| Formula | Space group | System | Functional | Result |
|---|---|---|---|---|
| (101) tetragonal triuranium silicide surface | - | top layer U, then USi | DFT (r2SCAN) | outer atoms move out from slab middle (U) 0.00 Å |
| wurtzite zinc oxide | P6_3mc, #186 | vacancy–chlorine complex (V_O–Cl_O) | DFT (r2SCAN) | metastable transition level above valence band (+3/+2) 0.58 eV; metastable transition level above valence band (+2/+1) -0.07 eV |
| NaCdVO4 | Cmcm | (100) surface, ending in O over NaCdVO2 | DFT (r2SCAN) | empty surface states below conduction bottom 0.41 eV; tensile surface stress averaged over directions 0.4 N/m |
| CaPt3P | P4/nmm | (100) surface, ending in half a plane of CaPtP over 2 Pt | DFT (r2SCAN) | tensile surface stress averaged over directions 1.9 N/m |